DFT results

Within BEEF-vdW, MgLaIrGe2 (I-4m2) is found to have a mean density of states in a window of roughly ±0.2 eV centred on E$_F$ of 0.482 states/eV per atom.

A sheet of HfSn2S4Se2 (C2/m) (3 layers) was studied in DFT-LDA, where its electron affinity equals 5.9 eV.